First-principles data

DFT-LDA run on SnSeTe (R3m) finished: mean atomic volume = 26.2 A^3/atom
DFT (PBE) run on ZnTe (zinc telluride) finished: polycrystalline shear modulus in the Voigt-Reuss-Hill approximation = 22.19 GPa, E_VRH = 56.71 GPa, elastic stiffness c11 = 62.00 GPa, elastic stiffness c12 = 32.76 GPa, elastic stiffness c44 = 29.36 GPa [experiment: shear modulus = 23.5 GPa, Young's modulus = 61.3 GPa (bulk sample, nanoindentation), C11 = 71.5 GPa (cubic, single crystal, 298 K), C12 = 40.7 GPa (cubic), C44 = 31.2 GPa (cubic)]